DFT results

At the HSE06 level, Al on Si's site with added H near the interface of nitrided SiO2 on the polar faces of 4H-SiC (5.8 Å into the 4H-SiC from interface 1, the Si face, (0001), of 4H-SiC against nitrided SiO2) (remark: one site in one model; this method missed its lab check) shows an isotropic 1H hyperfine splitting constant of the atom bearing the most spin density, in the -1 charge state of 1040.7 MHz.